Simulation summary

r2SCAN predicts that NiCo2Fe(11-20) surface (R3m) (4.9 Å film) has a net spin moment of 1.90 Bohr magnetons per atom.

PBEsol+DMFT gives nitrogen incorporated on the sulfur sublattice (N_S) (next to 2 Mn and 1 Ni) in NiMnS4 (Imma) (6.25% N) (remark: not the ground state) a max. long-lived d moment (PM state) of 2.871 μB and a maximum instantaneous local moment of a d shell of 3.156 μB.